Ca3Al2Sn2 (space group Immm) / DFT-r2SCAN / Al 3p PDOS per atom integrated over occupied states: 2.7 / band center ε_3p − E_F of occupied Al states: -2.69 eV / Sn 5s PDOS per atom integrated over occupied states: 1.5 / band center ε_5s − E_F of occupied Sn states: -7.61 eV / Sn 5p PDOS per atom integrated over occupied states: 3.7 / band center ε_5p − E_F of occupied Sn states: -2.18 eV